Simulation summary

r2SCAN+U predicts that K₂NaMnO₄ (space group Fddd, orthorhombic) has a frequency of the lowest-lying optical mode of 57 cm^-1.
r2SCAN+rVV10 predicts that RbCrSnS4 (space group Pm) has a frequency of the lowest-lying optical mode of 54 cm^-1.
r2SCAN+U gives YCr(BO₃)₂ (space group R3̄, rhombohedral) a frequency of the lowest-lying optical mode of 144 cm^-1.
r2SCAN+U predicts that Ca₂VO₃ (space group P3̄m1, trigonal) has a frequency of the lowest-lying optical mode of 177 cm^-1.
r2SCAN+rVV10 predicts that NaInSe₂ (space group R3̄m, rhombohedral) has a frequency of the lowest-lying optical mode of 99 cm^-1 and an ω_max(Γ) with LO–TO splitting of 229 cm^-1.
r2SCAN+U predicts that FeSbO₄ (space group Cmmm, orthorhombic) has a frequency of the lowest-lying optical mode of 134 cm^-1.
r2SCAN+U predicts that NaGaVO4 (space group P2/c) has a frequency of the lowest-lying optical mode of 15 cm^-1.
r2SCAN+U predicts that Mn₂FeCr₃O₈ (space group R3̄m, rhombohedral) has a frequency of the lowest-lying optical mode of 170 cm^-1.